DFT results

lacunar spinel V₄GeSe₈ by DFT (PBEsol) => density of states within about 0.4 eV of the Fermi energy 0.527 states/eV per atom, spin polarisation in the vicinity of the Fermi level -11.36 %, G_VRH 42.77 GPa, VRH-averaged elastic modulus E 106.7 GPa, stiffness matrix element C11 118.1 GPa, stiffness matrix element C12 46.64 GPa